Computed values

compound  space group  system  functional  result
Ba3Rh4Cu2  C2/m  -  r²SCAN  average atomic basin volume of barium from Bader analysis 27.0 Å³; average atomic basin volume of rhodium from Bader analysis 22.9 Å³; average atomic basin volume of copper from Bader analysis 18.3 Å³
triclinic Ca<sub>2</sub>In<sub>5</sub>Sn<sub>5</sub> intermetallic  #2  recoil-free γ-ray resonance absorption by tin-119  r²SCAN  site-averaged isomer shift δ<sub>IS</sub> (CaSnO<sub>3</sub> or SnO<sub>2</sub> reference) 2.45 mm/s
Sr3In3Sn2  Cmcm  -  r²SCAN  optical absorption per unit volume of a small spherical particle in water between 400 and 700 nm 13 μm²/μm³; optical absorption per unit volume of a small spherical particle in water between 700 and 1350 nm 4.9 μm²/μm³
K2Y2NpSe6  C2/m  -  r²SCAN+rVV10  atomic volume 31 A^3/atom
tetragonal Y<sub>2</sub>AgBi<sub>4</sub> intermetallic  #115  -  r²SCAN+rVV10  mean atoms-in-molecules (AIM) charge on Y 1.65 e; mean atoms-in-molecules (AIM) charge on Ag -0.58 e; mean atoms-in-molecules (AIM) charge on Bi -0.68 e
monoclinic Ca<sub>3</sub>Au<sub>2</sub>Ga<sub>4</sub> intermetallic  #12  -  r²SCAN  elastic stiffness constant C<sub>44</sub> 41.4 GPa; elastic stiffness constant C<sub>55</sub> 32.2 GPa; elastic stiffness constant C<sub>66</sub> 42.6 GPa; elastic stiffness constant C<sub>15</sub> -13.8 GPa; elastic stiffness constant C<sub>25</sub> -6.0 GPa; elastic stiffness constant C<sub>35</sub> -17.1 GPa
SrInGa  C2/m  -  r²SCAN  imaginary part of the interband dielectric function at 3 eV 17; imaginary part of the interband dielectric function at 5 eV 3.9
monoclinic Fe<sub>6</sub>Ni<sub>2</sub>Pt intermetallic  #12  -  r²SCAN  atomic volume 12 A^3/atom